{"compound": "anatase TiO2", "space_group": "I41/amd", "system": "Mn on Ti's site, net spin 3 μB at charge 0 and 4 μB at charge -1", "method": "r2SCAN meta-GGA", "remark": "the host also self-traps holes; from an extrapolated curve; such barriers missed their lab check, and real ones can be far lower", "Marcus barrier height for hole trapping at the defect with charge -1 [eV]": 0.48}
{"compound": "beta-Si3N4", "system": "Al–Si complex (Al_Si–Si_N), N site with Si coordination number 3 and average bond distance 1.73 Å, supercell moment 0 μB for charge +2, 1 μB for charge +1", "method": "DD-r2SCAN", "remark": "it has rearranged away from the named sites; one charge is never the lowest (negative U); such barriers missed their lab check, and real ones can be far lower", "non-radiative electron-capture barrier by Marcus theory, starting from charge state +2 [eV]": 1.31, "classical barrier to hole trapping by the defect in charge state +1, from configuration-coordinate curves [eV]": 0.08, "Marcus barrier height for hole trapping at the defect with charge +1 [eV]": 0.04}
{"compound": "α-quartz SiO2", "space_group": "P3221", "system": "Sn on Si's site next to a vacancy of Si, net spin 0 μB at charge -2 and 1 μB at charge -3", "method": "HISS", "remark": "the same atoms are lower as another defect; a lower electronic state was found; it has rearranged away from the named sites; one charge is never the lowest (negative U); an unsure charge correction; other motions may carry the capture; one vibration describes it poorly; the carrier changes its orbital on the way; from an extrapolated curve; such barriers missed their lab check, and real ones can be far lower", "Marcus barrier height for hole trapping at the defect with charge -3 [eV]": 0.34}
{"compound": "tetragonal SrTiO3", "system": "Tc atom occupying a Ti lattice site, μ_tot(q = +2) = 1 μB, μ_tot(q = +1) = 2 μB", "method": "DD-r2SCAN", "remark": "depends on the cell's size; may include a distortion of the host itself; such barriers missed their lab check, and real ones can be far lower", "non-radiative electron-capture barrier by Marcus theory, starting from charge state +2 [eV]": 0.45, "Marcus barrier height for hole trapping at the defect with charge +1 [eV]": 0.11}
{"compound": "InP (indium phosphide)", "system": "P antisite on the In site, μ_tot(q = +2) = 0 μB, μ_tot(q = +1) = 1 μB", "method": "r2SCAN meta-GGA", "remark": "such barriers missed their lab check, and real ones can be far lower", "non-radiative electron-capture barrier by Marcus theory, starting from charge state +2 [eV]": 0.00, "Marcus barrier height for hole trapping at the defect with charge +1 [eV]": 0.10}
{"compound": "HfO2", "space_group": "Pca21", "system": "C on O's site, on the O site with 4 Hf neighbours at a mean 2.18 Å, net spin 0 μB at charge +4 and 1 μB at charge +3, in a metastable form at charge +4", "method": "HISS", "remark": "it has rearranged away from the named sites; such barriers missed their lab check, and real ones can be far lower", "non-radiative electron-capture barrier by Marcus theory, starting from charge state +4 [eV]": 0.83, "classical barrier to hole trapping by the defect in charge state +3, from configuration-coordinate curves [eV]": 0.31, "Marcus barrier height for hole trapping at the defect with charge +3 [eV]": 0.24}
{"compound": "MgO (magnesium oxide)", "system": "Ag atom occupying a Mg lattice site, μ_tot(q = +2) = 1 μB, μ_tot(q = +1) = 2 μB", "method": "DD-r2SCAN", "remark": "the carrier changes its orbital on the way; such barriers missed their lab check, and real ones can be far lower", "Marcus barrier height for hole trapping at the defect with charge +1 [eV]": 0.02}
{"compound": "hexagonal La2O3", "system": "Ni atom occupying a La lattice site, μ_tot(q = -2) = 1 μB, μ_tot(q = -3) = 0 μB", "method": "r2SCAN meta-GGA", "remark": "it has rearranged away from the named sites; the carrier changes its orbital on the way; the host also self-traps holes; such barriers missed their lab check, and real ones can be far lower", "Marcus barrier height for hole trapping at the defect with charge -3 [eV]": 0.95}
{"compound": "cassiterite (SnO2)", "system": "Pd atom occupying a Sn lattice site, μ_tot(q = 0) = 0 μB, μ_tot(q = -1) = 1 μB", "method": "DD-r2SCAN", "remark": "the carrier changes its orbital on the way; such barriers missed their lab check, and real ones can be far lower", "non-radiative electron-capture barrier by Marcus theory, starting from charge state 0 [eV]": 0.02, "classical barrier to hole trapping by the defect in charge state -1, from configuration-coordinate curves [eV]": 1.12, "Marcus barrier height for hole trapping at the defect with charge -1 [eV]": 0.90}
{"compound": "Si", "system": "substitutional Ir, μ_tot(q = +1) = 0 μB, μ_tot(q = 0) = 1 μB", "method": "HSE06 hybrid DFT", "remark": "such barriers missed their lab check, and real ones can be far lower", "non-radiative electron-capture barrier by Marcus theory, starting from charge state +1 [eV]": 0.25, "classical barrier to hole trapping by the defect in charge state 0, from configuration-coordinate curves [eV]": 0.59, "Marcus barrier height for hole trapping at the defect with charge 0 [eV]": 0.33}
{"compound": "GaN (gallium nitride)", "system": "P–vacancy complex (P_N–v_Ga), μ_tot(q = 0) = 1 μB, μ_tot(q = -1) = 0 μB", "method": "r2SCAN meta-GGA", "remark": "the same atoms are lower as another defect; it has rearranged away from the named sites; one charge would lose its carrier to a band; the carrier changes its orbital on the way; a real capture probably passes through an excited state; one vibration describes it poorly; from an extrapolated curve; such barriers missed their lab check, and real ones can be far lower", "non-radiative electron-capture barrier by Marcus theory, starting from charge state 0 [eV]": 0.74, "Marcus barrier height for hole trapping at the defect with charge -1 [eV]": 0.02}
{"compound": "bixbyite In2O3", "system": "Sn–vacancy complex (Sn_In–v_In), In sites: CN = 6 to O, d_avg = 2.18 Å, and CN = 6 to O, d_avg = 2.19 Å, M = 1 μB (q = +1), 0 μB (q = 0)", "method": "r2SCAN meta-GGA", "remark": "one charge is never the lowest (negative U); a lower electronic state was found; the host also self-traps holes; such barriers missed their lab check, and real ones can be far lower", "Marcus barrier height for hole trapping at the defect with charge 0 [eV]": 0.00}
{"compound": "GaP (gallium phosphide)", "system": "P antisite on the Ga site, μ_tot(q = 0) = 0 μB, μ_tot(q = -1) = 1 μB", "method": "DD-r2SCAN", "remark": "such barriers missed their lab check, and real ones can be far lower", "non-radiative electron-capture barrier by Marcus theory, starting from charge state 0 [eV]": 0.01}
{"compound": "BN", "space_group": "F-43m", "system": "Ni on B's site, net spin 2 μB at charge +1 and 3 μB at charge 0", "method": "DD-r2SCAN", "remark": "such barriers missed their lab check, and real ones can be far lower", "Marcus barrier height for hole trapping at the defect with charge 0 [eV]": 0.00}
{"compound": "monoclinic Ga2O3", "system": "Re atom occupying a Ga lattice site, Ga site with O coordination number 6 and average bond distance 2.00 Å, supercell moment 2 μB for charge +2, 3 μB for charge +1", "method": "r2SCAN meta-GGA", "remark": "such barriers missed their lab check, and real ones can be far lower", "non-radiative electron-capture barrier by Marcus theory, starting from charge state +2 [eV]": 0.27}
{"compound": "ZnTe", "space_group": "F-43m", "system": "Cu on Zn's site, net spin 1 μB at charge 0 and 0 μB at charge -1", "method": "DD-r2SCAN", "remark": "such barriers missed their lab check, and real ones can be far lower", "Marcus barrier height for hole trapping at the defect with charge -1 [eV]": 0.18}
{"compound": "monoclinic ZrO2", "space_group": "P2_1/c, No. 14", "system": "Tc atom occupying a Zr lattice site, μ_tot(q = +1) = 2 μB, μ_tot(q = 0) = 3 μB", "method": "HSE06 hybrid DFT", "remark": "the host also self-traps holes; such barriers missed their lab check, and real ones can be far lower", "Marcus barrier height for hole trapping at the defect with charge 0 [eV]": 0.04}
{"compound": "AlN (aluminum nitride)", "system": "Zn–H complex (Zn_Al–H_i), total magnetic moment 0 μB for q = 0 and 1 μB for q = -1, metastable configuration at q = 0", "method": "HISS", "remark": "one charge is never the lowest (negative U); other motions may carry the capture; one vibration describes it poorly; the carrier changes its orbital on the way; from an extrapolated curve; such barriers missed their lab check, and real ones can be far lower", "Marcus barrier height for hole trapping at the defect with charge -1 [eV]": 0.03}
{"compound": "alpha-Al2O3", "space_group": "R-3c", "system": "Re on Al's site, net spin 3 μB at charge +1 and 2 μB at charge 0", "method": "HISS", "remark": "such barriers missed their lab check, and real ones can be far lower", "non-radiative electron-capture barrier by Marcus theory, starting from charge state +1 [eV]": 1.95}
{"compound": "cubic Y2O3", "space_group": "Ia-3", "system": "Bi on Y's site, on the Y site with 6 O neighbours at a mean 2.28 Å, net spin 0 μB at charge +2 and 1 μB at charge +1", "method": "HSE06 hybrid DFT", "remark": "one charge is never the lowest (negative U); such barriers missed their lab check, and real ones can be far lower", "non-radiative electron-capture barrier by Marcus theory, starting from charge state +2 [eV]": 1.06}